First-principles data

## MgTiAu4 (space group Cmmm)
r2SCAN meta-GGA results
remark: metallic, and in good metals electrons carry most of the heat
B/G: 3.01
longitudinal sound velocity v_L: 3.82 km s⁻¹
sound velocity v_T (shear mode): 1.83 km s⁻¹
average sound velocity: 2.06 km s⁻¹
Debye characteristic temperature: 238 K
amorphous limit of the lattice thermal conductivity: 0.63 W/mK

## Cu2WO5 (space group C2/m)
r2SCAN meta-GGA results
B/G: 3.21
longitudinal sound velocity v_L: 3.89 km s⁻¹
sound velocity v_T (shear mode): 1.83 km s⁻¹
average sound velocity: 2.06 km s⁻¹
Debye characteristic temperature: 258 K
amorphous limit of the lattice thermal conductivity: 0.74 W/mK

## Ca4MgZn (space group P4/mmm)
r2SCAN meta-GGA results
remark: metallic, and in good metals electrons carry most of the heat
B/G: 1.52
longitudinal sound velocity v_L: 4.66 km s⁻¹
sound velocity v_T (shear mode): 2.76 km s⁻¹
average sound velocity: 3.06 km s⁻¹
Debye characteristic temperature: 285 K
amorphous limit of the lattice thermal conductivity: 0.55 W/mK

## MnTeS4 (space group P2/m)
r2SCAN+rVV10 results
B/G: 1.61
longitudinal sound velocity v_L: 3.97 km s⁻¹
sound velocity v_T (shear mode): 2.32 km s⁻¹
average sound velocity: 2.57 km s⁻¹
Debye characteristic temperature: 276 K
amorphous limit of the lattice thermal conductivity: 0.62 W/mK

## La2Rh4GeSi3 (space group P-4m2)
r2SCAN meta-GGA results
remark: metallic, and in good metals electrons carry most of the heat
B/G: 2.57
longitudinal sound velocity v_L: 5.36 km s⁻¹
sound velocity v_T (shear mode): 2.71 km s⁻¹
average sound velocity: 3.04 km s⁻¹
Debye characteristic temperature: 347 K
amorphous limit of the lattice thermal conductivity: 0.88 W/mK

## copper germanium sulphide (space group P31m)
r2SCAN meta-GGA results
remark: metallic, and in good metals electrons carry most of the heat
B/G: 3.82
longitudinal sound velocity v_L: 4.77 km s⁻¹
sound velocity v_T (shear mode): 2.10 km s⁻¹
average sound velocity: 2.37 km s⁻¹
Debye characteristic temperature: 267 K
amorphous limit of the lattice thermal conductivity: 0.71 W/mK
experiment: Cu2GeS3 (Cc): Debye temperature = 254 K (300 K); Cu2GeS3 (high-temperature cubic, F-43m): longitudinal speed of sound = 5.66 km/s (polycrystal, ultrasonic)

## Cd2P3Cl (space group C2/c)
r2SCAN meta-GGA results
B/G: 1.94
longitudinal sound velocity v_L: 4.38 km s⁻¹
sound velocity v_T (shear mode): 2.42 km s⁻¹
average sound velocity: 2.70 km s⁻¹
Debye characteristic temperature: 284 K
amorphous limit of the lattice thermal conductivity: 0.64 W/mK

## Mg6Ge2Si (space group Immm)
r2SCAN meta-GGA results
B/G: 1.13
longitudinal sound velocity v_L: 6.70 km s⁻¹
sound velocity v_T (shear mode): 4.27 km s⁻¹
average sound velocity: 4.69 km s⁻¹
Debye characteristic temperature: 503 K
amorphous limit of the lattice thermal conductivity: 1.1 W/mK

## V5W11 (space group P4/mmm)
r2SCAN meta-GGA results
remark: metallic, and in good metals electrons carry most of the heat
B/G: 2.46
longitudinal sound velocity v_L: 5.28 km s⁻¹
sound velocity v_T (shear mode): 2.71 km s⁻¹
average sound velocity: 3.03 km s⁻¹
Debye characteristic temperature: 366 K
amorphous limit of the lattice thermal conductivity: 0.98 W/mK

## La2FeAl4Ge2 (space group I4/mmm)
r2SCAN meta-GGA results
remark: metallic, and in good metals electrons carry most of the heat
B/G: 1.37
longitudinal sound velocity v_L: 5.37 km s⁻¹
sound velocity v_T (shear mode): 3.27 km s⁻¹
average sound velocity: 3.61 km s⁻¹
Debye characteristic temperature: 393 K
amorphous limit of the lattice thermal conductivity: 0.89 W/mK

## Nb2Co2GaSb (space group I-42d)
r2SCAN meta-GGA results
B/G: 1.87
longitudinal sound velocity v_L: 6.02 km s⁻¹
sound velocity v_T (shear mode): 3.36 km s⁻¹
average sound velocity: 3.74 km s⁻¹
Debye characteristic temperature: 439 K
amorphous limit of the lattice thermal conductivity: 1.1 W/mK

## La2Ni3RuSi4 (space group P-4m2)
r2SCAN meta-GGA results
remark: metallic, and in good metals electrons carry most of the heat
B/G: 1.70
longitudinal sound velocity v_L: 5.94 km s⁻¹
sound velocity v_T (shear mode): 3.41 km s⁻¹
average sound velocity: 3.78 km s⁻¹
Debye characteristic temperature: 444 K
amorphous limit of the lattice thermal conductivity: 1.1 W/mK

## copper antimony ditelluride (space group Pnma)
r2SCAN+rVV10 results
B/G: 1.87
longitudinal sound velocity v_L: 3.32 km s⁻¹
sound velocity v_T (shear mode): 1.86 km s⁻¹
average sound velocity: 2.07 km s⁻¹
Debye characteristic temperature: 201 K
amorphous limit of the lattice thermal conductivity: 0.42 W/mK
experiment: CuSbTe2 (phase not stated): Debye temperature = 175 K

## NiGaBO4 (space group Cmcm)
r2SCAN+U results
B/G: 2.19
longitudinal sound velocity v_L: 7.75 km s⁻¹
sound velocity v_T (shear mode): 4.13 km s⁻¹
average sound velocity: 4.61 km s⁻¹
Debye characteristic temperature: 662 K
amorphous limit of the lattice thermal conductivity: 2.1 W/mK

## MgPd6Ga (space group Cmmm)
r2SCAN meta-GGA results
remark: metallic, and in good metals electrons carry most of the heat
B/G: 3.55
longitudinal sound velocity v_L: 4.58 km s⁻¹
sound velocity v_T (shear mode): 2.08 km s⁻¹
average sound velocity: 2.34 km s⁻¹
Debye characteristic temperature: 283 K
amorphous limit of the lattice thermal conductivity: 0.80 W/mK

## Au5InBi (space group P4/mmm)
r2SCAN meta-GGA results
remark: metallic, and in good metals electrons carry most of the heat
B/G: 6.78
longitudinal sound velocity v_L: 2.87 km s⁻¹
sound velocity v_T (shear mode): 1.01 km s⁻¹
average sound velocity: 1.15 km s⁻¹
Debye characteristic temperature: 124 K
amorphous limit of the lattice thermal conductivity: 0.36 W/mK

## Au2SbTe (space group R-3m)
r2SCAN meta-GGA results
remark: metallic, and in good metals electrons carry most of the heat
B/G: 4.13
longitudinal sound velocity v_L: 3.25 km s⁻¹
sound velocity v_T (shear mode): 1.39 km s⁻¹
average sound velocity: 1.57 km s⁻¹
Debye characteristic temperature: 163 K
amorphous limit of the lattice thermal conductivity: 0.41 W/mK

## FeRu5 (space group Amm2)
r2SCAN meta-GGA results
remark: metallic, and in good metals electrons carry most of the heat
B/G: 1.76
longitudinal sound velocity v_L: 6.63 km s⁻¹
sound velocity v_T (shear mode): 3.77 km s⁻¹
average sound velocity: 4.19 km s⁻¹
Debye characteristic temperature: 527 K
amorphous limit of the lattice thermal conductivity: 1.4 W/mK

## YMgZn17 (space group R3m)
r2SCAN meta-GGA results
remark: metallic, and in good metals electrons carry most of the heat
B/G: 1.87
longitudinal sound velocity v_L: 4.61 km s⁻¹
sound velocity v_T (shear mode): 2.57 km s⁻¹
average sound velocity: 2.87 km s⁻¹
Debye characteristic temperature: 343 K
amorphous limit of the lattice thermal conductivity: 0.88 W/mK

## HgGaCl4 (space group P-1)
r2SCAN+rVV10 results
B/G: 1.80
longitudinal sound velocity v_L: 2.29 km s⁻¹
sound velocity v_T (shear mode): 1.29 km s⁻¹
average sound velocity: 1.44 km s⁻¹
Debye characteristic temperature: 144 K
amorphous limit of the lattice thermal conductivity: 0.30 W/mK

## alforsite (barium chloride phosphate)
r2SCAN meta-GGA results
B/G: 2.07
longitudinal sound velocity v_L: 4.81 km s⁻¹
sound velocity v_T (shear mode): 2.60 km s⁻¹
average sound velocity: 2.91 km s⁻¹
Debye characteristic temperature: 338 K
amorphous limit of the lattice thermal conductivity: 0.85 W/mK

## C12H14CaN8 (space group P21/c)
r2SCAN+rVV10 results
B/G: 2.57
longitudinal sound velocity v_L: 4.18 km s⁻¹
sound velocity v_T (shear mode): 2.12 km s⁻¹
average sound velocity: 2.37 km s⁻¹
Debye characteristic temperature: 327 K
amorphous limit of the lattice thermal conductivity: 1.0 W/mK

## BaSrPd2In2 (space group P-3m1)
r2SCAN meta-GGA results
remark: metallic, and in good metals electrons carry most of the heat
B/G: 7.35
longitudinal sound velocity v_L: 2.82 km s⁻¹
sound velocity v_T (shear mode): 0.96 km s⁻¹
average sound velocity: 1.09 km s⁻¹
Debye characteristic temperature: 106 K
amorphous limit of the lattice thermal conductivity: 0.28 W/mK

## LaNi2Zn3 (space group P6/mmm)
r2SCAN meta-GGA results
remark: metallic, and in good metals electrons carry most of the heat
B/G: 2.60
longitudinal sound velocity v_L: 4.54 km s⁻¹
sound velocity v_T (shear mode): 2.29 km s⁻¹
average sound velocity: 2.56 km s⁻¹
Debye characteristic temperature: 302 K
amorphous limit of the lattice thermal conductivity: 0.79 W/mK